Calculated properties

GGA-PBEsol predicts that a neutral P-on-S antisite defect in ZnGaPS (space group R3m, rhombohedral) (relative to the pure elements, supercell of 28 atoms) has a defect formation energy of 2.03 eV.
r²SCAN gives a N-on-S substitution in rock salt SrS (site fraction 1/27) a lattice constant a of 6.022 Å, an average of the 6 shortest interatomic distances from the doping site of 2.884 Å and a change in cell volume per atom of -1.041 %.
GGA-PBE predicts that the (001) surface of ZrSi₂ (space group Cmcm, orthorhombic) (9.2 Å thin film) has a mean density of states in a window of roughly ±0.2 eV centred on EF of 0.383 states/eV per atom.
PET-MAD-S 1.6 (machine-learned potential) predicts that YScInN₃ (space group I4mm, tetragonal) (remark: without LO-TO splitting) has a highest Γ-point phonon frequency of 587 cm⁻¹.
GGA-PBE gives LiFeP (space group P4/nmm, tetragonal) a mean density of states in a window of roughly ±0.2 eV centred on EF of 0.520 states/eV per atom.
GGA-PBEsol predicts that a neutral H interstitial in Se (space group P3121) (under -1% of biaxial strain in the (0001) plane, 27-atom cell, from the pure elements) (remark: doubtful) has a defect formation energy of 0.70 eV.
GGA-PBE predicts that the (11-20) surface of SrZn2AsSb (space group P3m1) (4.3 Å film) (remark: doubtful: it includes the strain energy of another functional's geometry) has a surface energy σ of 0.47 J/m2.
rev-vdW-DF2 gives the neutral Y self-interstitial in YTaO₄ (space group P2₁, monoclinic) (relative to the pure elements, supercell of 24 atoms) (remark: doubtful: it includes the strain energy of another functional's geometry) a defect formation energy of 3.23 eV.
revTPSS gives inverse Heusler Mn₂RuSi (remark: doubtful: the average over energy may be far from the value at the Fermi level itself, and can even change the other way) a spin polarisation near the Fermi level of 81.72 %.
r²SCAN gives the (112̄0) surface of TiAl (space group P6̄m2, hexagonal) (5.8 Å thin film) a theoretical Eg of 0.00 eV. Experiment gives bulk TiAl (phase not stated) a band gap of 0 eV (metallic, no gap).
PET-OMAD-S (machine-learned potential) gives B1 NbC a Voigt–Reuss–Hill shear modulus of 133.9 GPa, a VRH-averaged elastic modulus E of 343.7 GPa, a C11 of 535.1 GPa, a C12 of 129.5 GPa and a C44 of 100.8 GPa. When it is measured, the shear modulus is 182 GPa, the Young's modulus is 580 GPa, the C11 is 620 GPa (rock salt, single crystal), the C12 is 200 GPa (rock salt, single crystal) and the C44 is 150 GPa (rock salt, single crystal).
PW91 gives a neutral Zr vacancy in a sheet of ZrS₂ (calculated in a cell of 36 atoms) (remark: doubtful) an ionization potential of 6.43 eV.
GGA-PBEsol predicts that the (0001) surface of Cu₂Al₃ (space group P3̄m1, trigonal) (10.0 Å thin film) has an electron work function of 4.27 eV.
r²SCAN predicts that Hf₂TiSnO₈ (space group P2, monoclinic) has an E_form of -3.14 eV/atom.
PET-MAD-S 1.6 (machine-learned potential) predicts that Li2Pd2PtSN8 (space group C2/m) has an E_form of 0.78 eV/atom.
GGA-PBE gives Hf₂Te₂H₃F (space group Fmmm, orthorhombic) a volume of 22.0 Å³/atom.